First-principles data

When Mg on Ga's site next to Zn on Ga's site in β-Ga2O3 (C2/m) (charge -1, spin 1/2, on the Ga site with 4 O at a mean 1.84 Å and the Ga site with 6 O at a mean 2.00 Å, about C1 symmetry, nucleus: Ga with 4 O at 1.81 to 1.88 Å, 1.88 Å from the atom with the most spin) is calculated with DD-PBE0 on HSE06 geometries (remark: the isotropic part lacks core polarization), the isotropic ⁶⁹Ga hyperfine coupling a is -77.6 MHz and the axial ⁶⁹Ga hyperfine coupling b (A∥ = a + 2b) is -1.35 MHz.
When gaseous FeCp(SiH3)(CO) (name: carbonyl(cyclopentadienyl)(silyl)iron) is calculated with binary-encounter-Bethe (BEB) theory on G0W0 levels//ωB97X-D3(BJ) (remark: not checked against measurements), the electron-impact ionization rate coefficient (Maxwellian electrons, kT = 2 eV) is 8.2e-16 m³/s, the electron-impact ionization rate coefficient (Maxwellian electrons, kT = 3 eV) is 5.6e-15 m³/s, the electron-impact ionization rate coefficient (Maxwellian electrons, kT = 5 eV) is 3.2e-14 m³/s and the electron-impact ionization rate coefficient (Maxwellian electrons, kT = 10 eV) is 1.6e-13 m³/s.
We ran r2SCAN on a free-standing 1.03 nm thick (100) film of Ta2Si (I4/mcm, no. 140) (10 atomic layers thick, Si-terminated top and bottom, current in the [001] direction at 300 K) (remark: not checked against measurements) and found that its ballistic conductance per width is 7.12 G₀/nm, its ballistic conductance per cross-sectional area is 0.536 ×10¹⁵ S/m², its ratio to the bulk's ballistic conductance per area is 1.03 and its ratio to the bulk's conductivity (at the same constant relaxation time) is 1.16.
When polar orthorhombic (Pca21) ZrO2 with N on 3.12% of the anion sites and Cl on 3.12% of the anion sites (stress-free, Zr32O60N2Cl2 cell, single domain, axis 1 the long one and 3 along the polarization as counted from fluorite) is calculated with r2SCAN (remark: not checked against measurements), the elastic constant C44 is 80 GPa, the elastic constant C55 is 77 GPa and the elastic constant C66 is 112 GPa.
When Mg on Hf's site next to Y on Hf's site in monoclinic HfO2 (P21/c) (charge -1, atom: Mg with 7 O at 2.03 to 2.29 Å, part of the defect) is calculated with r2SCAN ΔSCF (remark: such values missed their lab check, which had only other elements; the frozen core may make Mg's shifts 10 to 20% too large), the core-level Mg 2p binding-energy shift (relative to Mg on Hf's site at charge -2) is 0.48 eV, the initial-state part of the Mg 2p shift (relative to Mg on Hf's site at charge -2) is 0.48 eV and the final-state (screening) part of the Mg 2p shift (relative to Mg on Hf's site at charge -2) is 0.00 eV.
We ran RPBE on rescaled r2SCAN geometries on a free-standing 0.7 nm thick (110) film of Nb (Im-3m, no. 229) (thickness: 3 atomic layers, adsorbate: N (ordered, top side only), coverage: 6.4 atoms/nm²) and found that its density of states at the Fermi level (per atom of the conductor) is 1.15 states/(eV atom).
When an O atom (bonded to Ru) of intact adsorbed RuO4 on adsorbate-free Al(111) (adsorption density 0.91 nm⁻²) is calculated with r2SCAN on r2SCAN+rVV10 geometries (remark: at best metastable, as a reacted form is lower; a charge-transfer final state, so the main line may lie higher), the Bader charge of O (with the core hole, counting its charge) is -0.51 e and the adsorbate's gain of Bader electrons with the core hole (which overstates the charge transfer) is 0.89.
When vanadium on the Si site adjacent to the F interstitial in 4H-SiC (global-minimum configuration found for each charge state) is calculated with DD-r2SCAN (remark: not checked against measurements), the relaxation volume (charge 0) is 10.4 Å³, the slope of the formation energy with tensile biaxial strain in the (001) plane (charge 0) is -288 meV/%, the slope of the formation energy with tensile strain under uniaxial stress along [100] (charge 0, minimum over orientations) is -120 meV/% and the slope of the formation energy with tensile strain under uniaxial stress along [100] (charge 0, maximum over orientations) is -105 meV/%.
When an intermediate complex in the gas-phase protolytic reaction between SiBr(NH2)3 and NH3 forming Si(NH2)4 and HBr (singlet spin state, no reacting bonds other than H–N (old) and Si–N (new)) is calculated with ωB97X-D3(BJ), the Si-Br distance (bond that the reaction breaks) is 3.54 Å, the Si-Br Mayer bond order (bond that the reaction breaks) is 0.11, the H-N distance (bond that the reaction breaks) is 1.09 Å, the H-N Mayer bond order (bond that the reaction breaks) is 0.77, the Si-N distance (bond that the reaction forms) is 1.85 Å and the Si-N Mayer bond order (bond that the reaction forms) is 0.81.
When the band of the Si-H stretch of SiH bonded to Ge and two Si (one mode per cell) beside the reacting site before the step Si2H6(g) → Si2H5* + H* (at two bonded surface atoms (bare Ge and bare Ge)) on Si(110) surface with all other sites capped by H (cell covering 1.3 square nanometres) is calculated with PBEsol (remark: not checked against measurements; rough, from few k-points), the infrared intensity (per cell, summed over both in-plane directions) is 60 km/mol.
When Si–O bond cleavage in Si(OSiH3)3-OH (a cluster model of SiO2) by NH3 in aqueous solution (3 additional explicit H₂O, etchant at 1 mol L⁻¹, associative reaction path) is calculated with PBE0-D3(BJ)/SMD//B3LYP-D4 (remark: this method missed its lab check; the change with temperature is unreliable), the log10 of the Eyring rate per bond in s⁻¹ (80 °C, 1 mol/L of etchant) is -8.1.
We ran HSE06-D3(BJ)//r2SCAN+rVV10 with a ωB97M-V cluster correction on the reaction O-In(NMe2)2* + NH3 → O-In(NH2)(NMe2)* + HNMe2 (co-reactant's ligand exchange; following O-H* + In(NMe2)3 → O-In(NMe2)2* + HNMe2; the grafted In is bonded to one O and one OH of the surface) on α-cristobalite SiO2(101) slab with 4.9 single Si–OH groups per square nanometer of surface (calculated in a cell of 1.63 square nanometers) (remark: r2SCAN+rVV10 missed its lab check on barriers; a barrierless path may exist; a higher saddle may lie on the way; a lower path may exist; the path ends above the lowest product, and the step's own rise may be far lower; the saddle covers only a later part of the step; the starting surface has a lower form) and found that its overall barrier (largest rise from any state to a later one, desorption included) is 1.60 eV.